Calculated properties

At the r2SCAN shifted to the HSE06 gap with spin–orbit coupling level, Hf2Pd2GaBi [I-42d, #122] shows a calculated onset above band gap of 0.60 eV, an onset of direct absorption at 10 per μm of 1.40 eV, a direct absorption at 589 nm of 45 per μm and an efficiency of an ideal solar cell 0.5 μm thick by direct absorption of 9.4 %.
At the r2SCAN shifted to the HSE06 gap level, BaSrV4N8 [P-31m, #162] shows a calculated onset above band gap of 0.10 eV, an onset of direct absorption at 10 per μm of 2.71 eV, a direct absorption at 589 nm of 0.00 per μm and an efficiency of an ideal solar cell 0.5 μm thick by direct absorption of 12.8 %.
According to r2SCAN shifted to the HSE06 gap, SbP4O12 [C2/c] has a calculated onset above band gap of 0.02 eV, an onset of direct absorption at 10 per μm of 1.31 eV, a direct absorption at 589 nm of 0.00 per μm and an efficiency of an ideal solar cell 0.5 μm thick by direct absorption of 7.4 %.
At the r2SCAN+rVV10 shifted to the HSE06 gap level, RbNpI2Br6 [P-1, #2] shows a calculated onset above band gap of 0.00 eV, an onset of direct absorption at 10 per μm of 2.13 eV, a direct absorption at 589 nm of 9.2 per μm and an efficiency of an ideal solar cell 0.5 μm thick by direct absorption of 32.9 %.